formula, space group, case, functional, remark, result
Ca₄Zn₃In(100) surface, No. 139, 5.2-Å-thick slab, r²SCAN+D3(BJ)-ATM, -, average DOS within approximately ±0.2 eV of the Fermi level 0.519 states/eV per atom
Fe4Al3, I4/mmm, -, PBEsol, -, average DOS within approximately ±0.2 eV of the Fermi level 0.681 states/eV per atom; spin polarisation near the Fermi level -20.27 %; G_VRH 68.91 GPa; VRH Young's modulus 176.3 GPa; elastic constant C11 168.1 GPa; elastic constant C12 95.86 GPa
MgYPd₂(110) surface, No. 123, 7.1-Å-thick slab, PBEsol, -, average DOS within approximately ±0.2 eV of the Fermi level 0.532 states/eV per atom
Ti₅Co(101̄0) surface, No. 194, 9.4-Å-thick slab, r2SCAN, -, average DOS within approximately ±0.2 eV of the Fermi level 1.033 states/eV per atom
Ta₂Rh₂In, -, "(001)-oriented film, thickness ≈ 8 Å, indices referred to the ordered cell, Mo substituted for the outermost Ta", PBEsol, -, average DOS within approximately ±0.2 eV of the Fermi level 1.360 states/eV per atom
Ti₃InS₆(112̄0) surface, No. 148, 5.8-Å-thick slab, r2SCAN, -, average DOS within approximately ±0.2 eV of the Fermi level 0.598 states/eV per atom
CaScCu₂Ge₂, No. 164, -, r²SCAN+SOC, -, average DOS within approximately ±0.2 eV of the Fermi level 0.397 states/eV per atom
Ga₂AsSb, No. 4, -, BEEF-vdW, -, average DOS within approximately ±0.2 eV of the Fermi level 0.392 states/eV per atom
In₂AlSb₃(001) surface, No. 59, 10.5-Å-thick slab, r2SCAN, -, average DOS within approximately ±0.2 eV of the Fermi level 0.347 states/eV per atom
VMo(110) surface, No. 227, 17.2-Å-thick slab, HSE06, -, average DOS within approximately ±0.2 eV of the Fermi level 0.707 states/eV per atom
MoIr₃Al₂, No. 123, -, MS-B86bl, -, average DOS within approximately ±0.2 eV of the Fermi level 0.260 states/eV per atom
Sc₂SbSe(112̄0) surface, No. 166, 9.9-Å-thick slab, HSE06, -, average DOS within approximately ±0.2 eV of the Fermi level 0.399 states/eV per atom
Fe (iron), -, "(0001)-oriented film, ca. 8 Å thick, outermost iron exchanged for indium", r2SCAN, -, average DOS within approximately ±0.2 eV of the Fermi level 0.414 states/eV per atom; spin polarisation near the Fermi level -18.49 %; maximum local spin moment 2.581 μB
La₂Ni₂Ga, No. 65, -, optB88-vdW, -, average DOS within approximately ±0.2 eV of the Fermi level 0.737 states/eV per atom
NiBiO₄(100) surface, No. 109, 10.0-Å-thick slab, PBEsol, -, average DOS within approximately ±0.2 eV of the Fermi level 0.438 states/eV per atom; spin polarisation near the Fermi level -30.29 %; maximum local spin moment 0.671 μB
YRhNiB₂C(100) surface, No. 119, 7.2-Å-thick slab, LDA, -, average DOS within approximately ±0.2 eV of the Fermi level 0.342 states/eV per atom
BaIr2BAs, I4mm, "(100) surface, 6.0 Å film", LDA, doubtful, average DOS within approximately ±0.2 eV of the Fermi level 0.453 states/eV per atom
Ba₆Pt₂Au(101̄0) surface, No. 162, 6.8-Å-thick slab, HSE06, -, average DOS within approximately ±0.2 eV of the Fermi level 0.659 states/eV per atom
Zr6PtPd, I4/mmm, -, HSE06, -, average DOS within approximately ±0.2 eV of the Fermi level 0.631 states/eV per atom
Pt₄CuSn(100) surface, No. 12, 4.4-Å-thick slab, PBEsol, doubtful, average DOS within approximately ±0.2 eV of the Fermi level 1.053 states/eV per atom
Zr₄CoPt(110) surface, No. 124, 9.1-Å-thick slab, HSE06, -, average DOS within approximately ±0.2 eV of the Fermi level 0.745 states/eV per atom
Mg₃Ir₂RhIn₃(101̄0) surface, No. 189, 6.6-Å-thick slab, PBEsol, -, average DOS within approximately ±0.2 eV of the Fermi level 0.453 states/eV per atom
hexagonal Laves phase HfFe₂(101̄0) surface, -, 12.6-Å-thick slab, r2SCAN, -, average DOS within approximately ±0.2 eV of the Fermi level 0.612 states/eV per atom; spin polarisation near the Fermi level -18.93 %; maximum local spin moment 2.978 μB
HfTiNbSn, -, "(110)-oriented film, ca. 12 Å thick, outermost tin exchanged for indium", r2SCAN, -, average DOS within approximately ±0.2 eV of the Fermi level 0.983 states/eV per atom
YZr₅N₆(010) surface, No. 12, 4.9-Å-thick slab, HSE06, -, average DOS within approximately ±0.2 eV of the Fermi level 0.467 states/eV per atom
RhPd, P3m1, -, rev-vdW-DF2, -, average DOS within approximately ±0.2 eV of the Fermi level 1.772 states/eV per atom; average Fermi velocity 2.691 10⁵ m/s
MnPSe₄, No. 12, -, PBEsol, -, average DOS within approximately ±0.2 eV of the Fermi level 0.248 states/eV per atom; spin polarisation near the Fermi level -5.56 %; maximum local spin moment 2.599 μB
NbGe(001) surface, No. 198, 12.7-Å-thick slab, OFR2, -, average DOS within approximately ±0.2 eV of the Fermi level 0.510 states/eV per atom
SrInP(110) surface, No. 129, 9.1-Å-thick slab, PBEsol, doubtful, average DOS within approximately ±0.2 eV of the Fermi level 0.233 states/eV per atom
LuWO₄(010) surface, No. 13, 5.5-Å-thick slab, r2SCAN, -, average DOS within approximately ±0.2 eV of the Fermi level 0.817 states/eV per atom
NiAu₂Sn₄(001) surface, No. 12, 11.5-Å-thick slab, HSE12s, -, average DOS within approximately ±0.2 eV of the Fermi level 0.356 states/eV per atom
ZrNb₂Te₆, No. 12, "freestanding sheet, 1-layer", HLE17, "doubtful: the cells may differ in a second way, such as a distortion that only some of them made, so their differences needn't come from the stated change", average DOS within approximately ±0.2 eV of the Fermi level 0.764 states/eV per atom